Computed values

crystal  case  theory  remark  result
O vacancy with 2 N in place of 2 O beside it near the interface of amorphous SiO2 on amorphous InGaZnO4  0.3 Å into the amorphous SiO2 from interface 1  HSE06  one site in one model; a metastable level; this method missed its lab check  transition level above valence band of amorphous InGaZnO4 (-1/-2) 2.55 eV
N on O's site near the interface of amorphous Al2O3 on amorphous InGaZnO4  6.5 Å into the amorphous InGaZnO4 from interface 1  HSE06  one site in one model; one charge is only metastable; the glass itself may hold the carrier; includes a wider rearrangement of the stack; an unsure charge correction; its depth differs with its charge; this method missed its lab check  transition level above valence band of amorphous InGaZnO4 (+5/+4) 3.51 eV